Crystal; Case; Functional; Remark; Relative decrease in lattice thermal conductivity κ_L at 300 K [%]; 300 K thermal resistivity rise due to defects [m K/kW]
zinc blende SiC; Ge replacing Si, neutral point defects, number density 1·10²⁰ cm⁻³; HSE06 (partly with r2SCAN force constants) + T-matrix and Boltzmann transport; "the same calculation in r2SCAN missed its lab check; may not be converged in the phonon mesh"; 50; 1.8